Calculated properties

URu6P4 (P-6m2) / r2SCAN / CIELAB lightness 77 / CIELAB a* 1 / colour coordinate b* -1 / CIELAB chroma C* 1
Cu$_{4}$Ni$_{15}$Ge (P4/mmm) / r2SCAN / average Bader volume of Ni 10.8 Å³ / average Bader volume of Cu 10.5 Å³ / average Bader volume of Ge 12.2 Å³
Pd$_{4}$CaBa$_{2}$Sb$_{3}$ (P-4m2) / r2SCAN+rVV10 / interband ε$_{2}$ at 0.5 eV 36 / interband ε$_{2}$ at 0.75 eV 26 / interband ε$_{2}$ at 1 eV 16 / interband ε$_{2}$ at 1.25 eV 13 / interband ε$_{2}$ at 1.5 eV 18 / interband ε$_{2}$ at 2 eV 10
InHf$_{2}$Sb$_{3}$ (P-4m2) / r2SCAN / centroid of the occupied Sb 5s PDOS (E$_{F}$ = 0) -9.42 eV / Sb 5p orbital occupancy per atom 3.5 / centroid of the occupied Sb 5p PDOS (E$_{F}$ = 0) -2.94 eV